Simulation summary

According to Boltzmann equation in r2SCAN, Cu2InBSe4 in I-4 has a share of the lattice thermal conductivity that is tunnelling between modes at 300 K by the Boltzmann equation in r2SCAN of 4.00 %, a ratio of the best direction's lattice thermal conductivity to the worst's at 300 K by the Boltzmann equation in r2SCAN of 1.02, a lattice thermal conductivity in its worst direction at 300 K by the Boltzmann equation in r2SCAN of 3.31 W/(m K), a mean width of the phonons, as a share of their frequency, at 300 K by the Boltzmann equation in r2SCAN of 3.10 % and a mean lattice thermal conductivity in r2SCAN at 300 K of 3.37 W/(m K). At the G₀W₀@PBEsol level, VCoSb in F-43m shows a lifetime of electrons at 2 eV by G0W0 from PBEsol of 1.7 fs, an inelastic mean free path of electrons at 2 eV by G0W0 from PBEsol of 1.0 nm, an inelastic mean free path of electrons at 5 eV by G0W0 from PBEsol of 1.0 nm, a lifetime of holes at 2 eV by G0W0 from PBEsol of 4.8 fs, an inelastic mean free path of holes at 2 eV by G0W0 from PBEsol of 0.6 nm and a ratio of majority to minority electrons' paths at 2 eV by G0W0 from PBEsol of 1.84. At the r2SCAN meta-GGA level, CaGa2GeN4 in I-42m shows a calculated band gap of 2.0 eV. At the r2SCAN+rVV10 level, Na2ZnSiTe4 in I-42m shows a lattice thermal conductivity in its best direction at 300 K by the Boltzmann equation in r2SCAN of 1.22 W/(m K). At the r2SCAN+rVV10 level, Ag3SbS4 in Pmn21 shows a density of 5.02 g/cm³, an energy above competing phases of 33 meV/atom and a cohesive energy of 3.22 eV/atom. According to r2SCAN meta-GGA, a ScSnO2(01-12) slab in R-3m has a work function of 3.8 eV. At the optB86b-vdW level, Hf2NbTe2 in I4/mmm shows a magnetic moment of 0.0 μB/atom. According to HSE06 hybrid DFT, Rb3CuO2 in P41212 has a formation energy of -1.0 eV/atom. According to r2SCAN meta-GGA, HgIn2S4 in Fd-3m has a lattice thermal conductivity along a at 300 K by the Boltzmann equation in r2SCAN of 1.63 W/(m K), a lattice thermal conductivity along b at 300 K by the Boltzmann equation in r2SCAN of 1.63 W/(m K), a lattice thermal conductivity along c at 300 K by the Boltzmann equation in r2SCAN of 1.63 W/(m K), a free path beyond which half of the heat is carried at 300 K by the Boltzmann equation in r2SCAN of 11.4 nm, a mean lattice thermal conductivity with one isotope of each element at 300 K by the Boltzmann equation in r2SCAN of 1.64 W/(m K) and a share of the heat-carrying phonons' scattering that is by four-phonon collisions at 300 K by the Boltzmann equation in r2SCAN of 12.0 %. At the r2SCAN meta-GGA level, CdSnAsP in I212121 shows a lattice thermal conductivity along a at 300 K by the Boltzmann equation in r2SCAN of 11.10 W/(m K), a lattice thermal conductivity along b at 300 K by the Boltzmann equation in r2SCAN of 11.62 W/(m K), a lattice thermal conductivity along c at 300 K by the Boltzmann equation in r2SCAN of 11.20 W/(m K), a free path beyond which half of the heat is carried at 300 K by the Boltzmann equation in r2SCAN of 354.3 nm, a mean lattice thermal conductivity with one isotope of each element at 300 K by the Boltzmann equation in r2SCAN of 11.53 W/(m K) and a share of the heat-carrying phonons' scattering that is by four-phonon collisions at 300 K by the Boltzmann equation in r2SCAN of 18.0 %. According to r2SCAN meta-GGA, HfSi2O6 in C2/c has a lattice thermal conductivity along a at 300 K by the Boltzmann equation in r2SCAN of 9.60 W/(m K), a lattice thermal conductivity along b at 300 K by the Boltzmann equation in r2SCAN of 9.76 W/(m K), a lattice thermal conductivity along c at 300 K by the Boltzmann equation in r2SCAN of 13.61 W/(m K), a free path beyond which half of the heat is carried at 300 K by the Boltzmann equation in r2SCAN of 50.4 nm, a mean lattice thermal conductivity with one isotope of each element at 300 K by the Boltzmann equation in r2SCAN of 10.79 W/(m K) and a share of the heat-carrying phonons' scattering that is by four-phonon collisions at 300 K by the Boltzmann equation in r2SCAN of 11.4 %. According to HSE06 hybrid DFT, Ag2BeSiTe4 in I-4 (temperature: 300) has a lattice thermal conductivity along c at 300 K by the Boltzmann equation in HSE06 of 1.69 W/(m K).